LAK ΔSCF on r²SCAN geometries gives a Hf atom (bonded to 7 O at 2.07 to 2.24 Å and 1 N at 2.73 Å; bonded to the added O; 2.6 Å into the amorphous HfO2 from the electrode's outer plane) at interstitial O (1.8 Å into the amorphous HfO2 from the electrode's outer plane) in a stack of TiN(001)/a-HfO$_{2}$/TiN(001) MIM structure with 5.2 added oxygen atoms per nm² (remark: atoms' shifts narrowly missed their lab check; one small model of the interface; the stack has a lower, rebuilt form; includes a wider rearrangement of the stack; atoms move off their sites; the oxide's binding energies are probably too high) a Hf 4f binding-energy shift from gaseous HfF$_{4}$ (Fermi-level reference for the solid, vacuum-level reference for the gas) of -8.85 eV.